Compound, Space group, Case, Method, Remark, Result
OsGaO4, P21/c, +0.5% biaxial strain in the (100) plane, PET-MAD-S 1.6 (machine-learned potential), -, "energy relative to the unstrained cell 0.752 meV/atom; mean in-plane stress, positive in tension 2.206 GPa"
Co3IrP4Ti4, "P-43m, No. 215", using the Ti4Co3IrAs4 cell parameters, r2SCAN meta-GGA, -, calculated smallest direct gap 1.104 eV
TiSeS4, P2/m, -2.4% biaxial strain in the (100) plane, r²SCAN0, -, onset of strong absorption (10 per μm) 2.030 eV; reflectance at 589 nm 48.97 %; refractive index at 589 nm 5.552; extinction coefficient at 589 nm 0.769; refractive index at 193 nm 1.599; extinction coefficient at 193 nm 3.074
HfI2O, "R3m, No. 160", 1 GPa, DFT-LDA, -, calculated band gap 0.90 eV
Hf3S5Te, "P3m1, No. 156", applied [11-20]–[0001] shear of +3%, DFT-LDA, -, density of states within about 0.2 eV of the Fermi level 0.197 states/eV per atom
Mo2Se12Y5, "C2/m, No. 12", -, DFT (PBEsol), -, density of states within about 0.4 eV of the Fermi level 0.368 states/eV per atom
Bi4Sb2Se9, "Cm, No. 8", -, M05-2X, -, calculated band gap 2.67 eV
As2Sc3Se, "P-3m1, No. 164", "+1.5% uniaxial deformation along [11-20], cell otherwise fixed", DFT (PBEsol), -, "density of states within about 0.2 eV of the Fermi level 0.288 states/eV per atom; energy relative to the unstrained cell 2.082 meV/atom; uniaxial stress, positive in tension 2.402 GPa"
Cr2GaN, "P6_3/mmc, No. 194", -, DFT (PBEsol), -, volume 10.8 Å³/atom
AgSc2, "I4/mmm, No. 139", -, r²SCAN+rVV10, -, density of states within about 0.2 eV of the Fermi level 1.716 states/eV per atom; mean Fermi velocity 2.249 10⁵ m/s
Au2GeS4Sr, "I222, No. 23", -, SevenNet-l3i5 (machine-learned potential), doubtful: it relaxed to a cell whose proportions differ from the given one's by over 8%, energy of formation -0.69 eV/atom
PbCdF4, P4/mmm, -, DFT (PBEsol), -, hole mass (harmonic mean over directions) 2.219 m_e